DFT results

BiSbAs2 in Pm
functional: r²SCAN
lattice constant a: 4.477 Å
lattice constant b: 4.121 Å
lattice constant c: 6.092 Å

magnesium aluminium oxide (MgAl<sub>2</sub>O<sub>4</sub>) in Cmcm, #63, substitutional C impurity at the O site (next to 3 Al), 2.5% C-doped
functional: GGA-PBEsol
net spin moment of the cell: 2 μB
largest spin moment on one atom: 0.998 μB

Sc<sub>3</sub>Ga(311) in Pm-3m, #221, 7.8 Å thick
functional: HSE
calculated band gap: 0.00 eV

Fr<sub>4</sub>K<sub>2</sub>I<sub>3</sub>Cl<sub>3</sub> in P-3m1, #164
functional: HSE
formation energy: -1.82 eV per atom